{"compound": "Al3InCd2O8", "space_group": "Cm", "system": "cadmium-site gold (Au(Cd)) (site 2 of 2), on 1 of 4 sublattice sites", "method": "HSE06", "b [angstrom]": 3.181, "unit-cell parameter c [angstrom]": 5.546, "change in average atomic volume [%]": -0.649}
{"compound": "Ag8Rh", "space_group": "I4/mmm", "method": "r2SCAN", "volume per atom [Å^3/atom]": 16.8}